{"formula": "β-Si3N4", "case": "iridium-on-silicon substitution (Ir_Si), total magnetic moment 0 μB for q = +1 and 1 μB for q = 0", "xc": "HSE06", "transition level above valence band (+1/0) [eV]": 1.60, "transition level below conduction band (+1/0) [eV]": 4.16}
{"formula": "wurtzite AlN with Zn on 8.33% of the cation sites and Hf on 8.33% of the cation sites", "case": "stress-free, one quasi-random Al40Zn4Hf4N48 cell, single domain", "xc": "r2SCAN", "remark": "not checked against measurements", "elastic constant C11 [GPa]": 361, "elastic constant C12 [GPa]": 141, "elastic constant C13 [GPa]": 114, "elastic constant C33 [GPa]": 323, "elastic constant C44 [GPa]": 108}
{"formula": "V_O defect in amorphous In-Ga oxide, In/Ga = 3/1", "case": "180-atom supercell, sample 2, EF at the CBM, referenced to ½O2", "xc": "HISS", "remark": "a learned potential made the glass; not checked against measurements", "formation energy at the most stable site (charge +2) [eV]": 2.17, "formation energy at the most stable site (charge 0) [eV]": 3.07}
{"formula": "Ni/Si-terminated NiSi(111) with adsorbed cyclo-CH2CH2CH2CH2CH", "xc": "rev-vdW-DF2", "shortest bond from adsorbate C to surface Si [Å]": 1.91, "longest C-C bond length within the adsorbate [Å]": 1.56}
{"formula": "Al2Cu", "sg": "I4/mcm", "case": "Cl bound to the Cu vacancy, Cl surrounded by 4 Al and 2 Cu, one Al atom transferred from the Al to the Cu sublattice", "xc": "r2SCAN", "shortest Cl-Al distance [Å]": 2.37, "shortest Cl-Cu distance [Å]": 2.86, "distance of Cl from the nearest ideal Al site (a vacated one) [Å]": 1.33}
{"formula": "amorphous mixed oxide of indium, gallium and zinc in the atomic proportions 4:2:3", "case": "O atom (bonded to 1 In and 2 Zn; to 1 In, 1 Ga and 2 Zn without the defect; 2.80 Å from the defect) at an O vacancy holding one H (charge +1; as H on metal; the missing O was bonded to 1 In, 1 Ga and 1 Zn; nearest metals Ga at 1.9 Å, Zn at 2.3 Å, In at 2.6 Å, Zn at 3.0 Å and In at 3.5 Å)", "xc": "HSE06 on r²SCAN geometries", "remark": "such values missed their lab check; a learned potential made the glass", "quadrupole coupling C_Q of ¹⁷O [MHz]": 3.86}
{"formula": "amorphous mixed oxide of indium, gallium and zinc in the atomic proportions 1:1:4", "case": "O atom (of a hydroxyl; neighbours Zn at 2.07 Å (which has 4 O), In at 2.22 Å (5 O); H at 0.998 Å; 1.0 Å from the defect) at interstitial H (charge +1; as a hydroxyl; nearest metals Zn at 2.5 Å, In at 2.6 Å, Ga at 2.7 Å, In at 2.8 Å and Zn at 2.9 Å), convolved with a 1 eV broadening function, energies calibrated on the observed peak of ZnO", "xc": "r²SCAN with a full core hole", "remark": "such values missed their lab check; a learned potential made the glass", "onset of the O K-edge absorption (where the cross-section reaches 0.25 Mb) [eV]": 532.39, "centroid of the O K-edge absorption (over 528 to 548 eV) [eV]": 539.37, "peak energy of the O K-edge absorption (1st of 4 peaks) [eV]": 535.0, "peak energy of the O K-edge absorption (2nd of 4 peaks) [eV]": 536.9, "peak energy of the O K-edge absorption (3rd of 4 peaks) [eV]": 539.4, "peak energy of the O K-edge absorption (4th of 4 peaks) [eV]": 545.3}
{"formula": "bare Co(0001) versus amorphous SiO2 with 4.1 OH per nm²", "case": "initial uptake of tricarbonyl(trimethylenemethane)ruthenium after the inhibitor acetylacetone (enol) (100 Pa; a layer with a one-molecule gap in each cell wherever it stays), precursor at 10 Pa", "xc": "transition-state theory on rev-vdW-DF2//r²SCAN+rVV10 (no better than guessing on published processes)", "remark": "this method missed its lab check on sticking probabilities; first steps on ideal surfaces, not a film's selectivity; one patch of a glass that a learned potential made; the limits are for a further step that takes 1 s or no time; the reference surface relaxed to a lower form; the slab has a lower form; this approach missed its lab check on selectivity; uptake on Co(0001) may be too high", "lower limit of log10 of the uptake rate on Co(0001) over that on SiO2 (250 °C)": 7.9, "lower limit of log10 of the uptake rate on Co(0001) over that on SiO2 (350 °C)": 7.5, "upper limit of log10 of the uptake rate on Co(0001) over that on SiO2 (250 °C)": 10.3, "upper limit of log10 of the uptake rate on Co(0001) over that on SiO2 (350 °C)": 11.6}
{"formula": "gas-phase dissociation BCl2(OEt) → BCl2 + OEt", "xc": "CCSD(T)//ωB97X-D3(BJ)", "remark": "not checked against measurements; a structure keeps a stray imaginary mode", "bond dissociation energy at 0 K [eV]": 5.87}
{"formula": "O vacancy in the vicinity of the a-InGaZn4O7/a-HfO2 interface", "case": "0.2 Å into the amorphous HfO2 from interface 1, total charge 0, reaction: the O vacancy + H2 → 2 H on its cations", "xc": "RPBE", "remark": "one path at one site in one model; not checked against measurements", "energy of the initial state relative to the neutral site alone and H2 in the gas [eV]": 0.99, "energy of the final state relative to the neutral site alone and H2 in the gas [eV]": -0.24}
{"formula": "the gas-phase reaction CH3NCHC(CH2)OH → CH3NCHCCH + H2O", "xc": "rev-vdW-DF2//PBE0-D3(BJ)", "remark": "not checked against measurements", "reaction enthalpy at 298 K [kJ/mol]": 168.1}
{"formula": "N loss from adsorbed MoNF5 to give MoF5* and N* on β-Mo2N(001) with Mo/N termination", "xc": "RPBE//rev-vdW-DF2", "remark": "this method puts whole depositions too far uphill", "reaction energy (each species adsorbed separately) [eV]": -1.58}
{"formula": "the aqueous cleavage of the Si-O bond of Si(OH)2F-OSi(OH)3 (a cluster model of SiO2) by acetic acid", "case": "3 further explicit waters, etchant at 1 mol/L, associative path", "xc": "LC-ωPBE-D3(BJ)/SMD//B3LYP-D4", "remark": "this method missed its lab check", "Gibbs energy of the product complex relative to the separated reactants (25 °C) [kJ/mol]": 45.7}
{"formula": "a-MoO3 with 4.1 OH/nm² (Mo native oxide model)", "case": "reaction Ru(tmm)(CO)3 → Ru(tmm)(CO)2* + CO (Ru(tmm)(CO)3 = tricarbonyl(trimethylenemethane)ruthenium) at a full inhibitor layer of 3-hexyne (bound by hexyne + H* → C6H11*; 2.7 per nm²), less one molecule per cell,, 1.46 nm² periodic slab model", "xc": "HSE06-D3(BJ)//r²SCAN+rVV10", "remark": "not checked against measurements; one patch of a glass that a learned potential made", "reaction energy (from the separated reactants to the adsorbed products) [eV]": 1.09, "reaction energy (from the separated reactants to the separated products) [eV]": 0.99}
{"formula": "H-terminated Si(100)-(2×1), one H per surface dimer atom", "case": "SnCl4 adsorbed, 1.18 nm² periodic slab model", "xc": "transition-state theory on optB88-vdW//r²SCAN+rVV10", "remark": "not checked against measurements", "log10 of the rate constant of molecular desorption in s⁻¹ (150 °C)": 11.3, "log10 of the rate constant of molecular desorption in s⁻¹ (250 °C)": 12.2, "log10 of the rate constant of molecular desorption in s⁻¹ (350 °C)": 12.8}
{"formula": "zinc blende SiGe", "case": "cobalt interstitial defect (Co_i), alloy with ordered site occupancies, energetically preferred defect structure taken separately for each charge", "xc": "HSE06", "remark": "not checked against measurements", "isotropic principal value of the elastic dipole (positive if it expands the crystal) (charge +1, Fermi level at the valence band top) [eV]": 3.1}
{"formula": "SiO2 (amorphous, Si-CH3 coverage 4.1 nm⁻²)", "case": "C atom (in a molecule with no bond to the surface; bonded to 3 H and N; one of 8 alike) of intact adsorbed Zr(NMe2)4, θ = 0.69 nm⁻²", "xc": "PBEsol ΔSCF on r²SCAN+rVV10 geometries", "remark": "not checked against measurements; one small patch, and a learned potential made the glass", "core-level C 1s binding-energy shift (relative to C bonded to 3 H and N in gaseous Zr(NMe2)4) [eV]": -0.83}
{"formula": "step from cyclo[CCCH(O)CHCHCH]* and O* (initial state) to cyclo[CCCCH(O)CHCH]* and OH* (final state) on the Mo(321) facet", "xc": "RPBE//rev-vdW-DF2", "activation barrier from the separately adsorbed reactants [eV]": 2.06}
{"formula": "isolated slab with 8 metal-atom layers built from bulk ferroelectric Pca21 ZrO2 in the (011) orientation", "case": "P ∥ c, 1 HCl(ads) per face, 38 Å² cell", "xc": "one-shot HSE06 on r²SCAN+rVV10 orbitals and geometries", "remark": "not checked against measurements", "energy of the crystal that it was cut from relative to the bulk monoclinic (P21/c) phase [meV per cation]": 62.4}
{"formula": "low-density amorphous InGaZnO4 (5.53 g/cm³)", "case": "O atom (bonded to 2 In and 2 Zn; 3.28 Å from the defect) at an O vacancy holding one H (charge -1; as H on metal; the missing O was bonded to 3 In and 1 Ga; nearest metals Zn at 1.4 Å, In at 1.8 Å, In at 2.3 Å, Ga at 3.0 Å and Ga at 3.5 Å)", "xc": "r2SCAN", "remark": "such values missed their lab check; a learned potential made the glass; metals trap two of the electrons, and in HSE06 such forms are almost never as stable as charge +1; includes a lasting rearrangement of the glass", "quadrupole coupling C_Q of ¹⁷O [MHz]": 2.73, "field-gradient asymmetry η": 0.88}
{"formula": "thermal ALD of Rh on Rh(111) from RhH(PF3)4, then O2, then NH3", "case": "doses: 10 Pa for 2 s then 100 Pa for 10 s then 100 Pa for 10 s, with 5 s purges", "xc": "a mean-field microkinetic model on RPBE//rev-vdW-DF2 (worse than guessing on published processes)", "remark": "this model missed its lab check; etching; that may be false, as this functional puts deposition too far uphill; the outcome rests on a by-product's vapour pressure, which is very unsure; etching may be this functional's error", "net Rh growth per cycle (400 °C) [atoms/nm²]": -1.5}
{"formula": "4H-SiC", "sg": "P63mc", "case": "Ga on C's site, on the 2b site with 4 Si neighbours at a mean 1.88 Å", "xc": "DD-RSH-CAM", "remark": "this method missed its lab check on levels", "emission width at 300 K (hole capture at charge -1) [eV]": 0.43}
{"formula": "layer of adsorbed SiF on the Si-terminated IrSi(011) slab (axes labelled so that b < a < c)", "case": "periodic surface cell of 1.57 square nanometres", "xc": "r²SCAN+rVV10//rev-vdW-DF2", "remark": "not checked against measurements", "mean formation energy per adsorbate (0.6 per nm², against HF(g), SiH4(g) and H2(g)) [eV]": -2.27, "mean formation energy per adsorbate (2.5 per nm², against HF(g), SiH4(g) and H2(g)) [eV]": -2.62, "mean formation energy per adsorbate (5.1 per nm², against HF(g), SiH4(g) and H2(g)) [eV]": -2.49, "mean formation energy per adsorbate (5.7 per nm², against HF(g), SiH4(g) and H2(g)) [eV]": -2.38, "mean formation energy per adsorbate (6.4 per nm², against HF(g), SiH4(g) and H2(g)) [eV]": -2.25, "mean formation energy per adsorbate (7.6 per nm², against HF(g), SiH4(g) and H2(g)) [eV]": -2.08}
{"formula": "gas-phase dissociative electron attachment e⁻ + ScCl3(NHMe2) → ScCl2(NHMe2)⁻ + Cl", "xc": "ωB97M-V//ωB97X-D3(BJ)", "remark": "not checked against measurements; a ground state's spin is unsure; spin-contaminated", "thermochemical threshold energy at 0 K [eV]": 5.06}
{"formula": "a Si dangling bond (backed by three O) near the interface of SiO2 on the polar faces of 4H-SiC", "case": "4.6 Å into the amorphous SiO2 from interface 1, the Si face, (0001), of 4H-SiC against SiO2, total charge 0, reaction: Si-H + H′2 → Si-H′ + HH′", "xc": "r2SCAN", "remark": "one path at one site in one model; the same calculation in HSE06 missed its lab check", "energy of the initial state relative to the neutral passivated site alone and H2 in the gas [eV]": 0.00, "energy of the transition state relative to the neutral passivated site alone and H2 in the gas [eV]": 2.80, "energy of the final state relative to the neutral passivated site alone and H2 in the gas [eV]": 0.03}
{"formula": "Si–C bond oxidation by H2SO5 in aqueous solution for the Si(OSiH3)3-CH3 cluster model of low-k organosilicate glass", "case": "microsolvated by 3 additional waters, 1 M etchant with its components preassociated, oxidation via a stepwise route", "xc": "ωB97M-V/SMD//B3LYP-D4", "remark": "this method missed its lab check", "Gibbs energy of the reactant complex relative to the separated reactants (25 °C) [kJ/mol]": 30.9, "Gibbs energy of the first transition state relative to the separated reactants (Si-O forms and 2 H transfers, 25 °C) [kJ/mol]": 112.9, "Gibbs energy of the intermediate relative to the separated reactants (adduct, 25 °C) [kJ/mol]": 110.4, "Gibbs energy of the product complex relative to the separated reactants (25 °C) [kJ/mol]": -312.8}
{"formula": "bixbyite In2O3", "case": "gold interstitial defect (Au_i), minimum-energy geometry along the jump path", "xc": "HSE06", "remark": "not checked against measurements", "lowest principal value of the elastic dipole (positive if it expands the crystal) (charge +1, Fermi level at the valence band top) [eV]": 12.9, "middle principal value of the elastic dipole (positive if it expands the crystal) (charge +1, Fermi level at the valence band top) [eV]": 22.0, "highest principal value of the elastic dipole (positive if it expands the crystal) (charge +1, Fermi level at the valence band top) [eV]": 25.1}
{"formula": "RuAl", "sg": "Pm-3m", "case": "Si on Ru's site at the antiphase boundary on (110), with a shift of 1/2[1-11], after sliding sideways from the ideal structure", "xc": "RPBE on r²SCAN geometries", "remark": "not checked against measurements; the reference site may not be converged", "segregation energy (on the site nearest the fault plane, negative if bound) [eV]": -0.198}
{"formula": "AlRh", "sg": "Pm-3m", "case": "self-supporting film (orientation (110), thickness 1.05 nm), slab of 5 atomic layers, ordered Cl adlayer (8 atoms/nm²) on the top surface, 300 K, transport along [001]", "xc": "r2SCAN", "remark": "not checked against measurements; the adsorbed atoms are so close that they probably repel and overlap", "ballistic conductance per width (Fermi level shifted by -0.2 eV) [G₀/nm]": 8.72, "ballistic conductance per width (Fermi level shifted by -0.1 eV) [G₀/nm]": 8.11, "ballistic conductance per width (Fermi level shifted by +0.1 eV) [G₀/nm]": 7.72, "ballistic conductance per width (Fermi level shifted by +0.2 eV) [G₀/nm]": 7.22}
{"formula": "isolated slab with 10 metal-atom layers built from bulk ferroelectric Pca21 HfO2 in the (101) orientation", "case": "bulk polarization along c, pristine surfaces", "xc": "one-shot HSE06 on r²SCAN+rVV10 orbitals and geometries", "remark": "not checked against measurements; includes the effect of the field from its faces' net charge; it may have no barrier to the lower form; only metastable", "excess energy per surface area (mean of both faces, relative to the crystal) [J/m²]": 2.024, "energy relative to the bulk monoclinic (P21/c) phase [meV per cation]": 531.6}
{"formula": "HfO2, tetragonal, S.G. P42/nmc, N on 3.12% of anion sites, compensating O vacancies on 1.56% of O sites", "case": "variable-cell relaxation to zero stress, Hf32O61N2 supercell", "xc": "r²SCAN+rVV10", "remark": "not checked against measurements; the tetragonal cell is distorted, and is tetragonal only on average", "shortest edge of the pseudocubic cell [Å]": 5.056, "middle edge of the pseudocubic cell [Å]": 5.070, "longest edge of the pseudocubic cell [Å]": 5.153}
{"formula": "SnF4(001)", "case": "ligand transfer F* + Al(CH3)3 → CH3* + AlF(CH3)2, which hands CH3 to a top Sn atom (originally bonded to 6 F), 1.65 nm² cell", "xc": "RPBE//r²SCAN+rVV10", "remark": "not checked against measurements", "reaction energy (from the separated reactants to the separated products) [eV]": -1.84, "reaction energy (from the separated reactants to the adsorbed products, before desorption) [eV]": -2.00, "desorption energy of the gaseous product [eV]": 0.16}